* BaNb3O7N (Cm): r2SCAN electron m* (∥ b) 0.54 m_0, conduction-band effective mass along c 1.7 m_0
* HoTeI (Pmmn): r2SCAN+rVV10 shifted to the HSE06 gap refractive index n along [100] at λ = 589 nm 2.74, nb(589 nm) 2.96, refractive index nc at 589 nm 2.55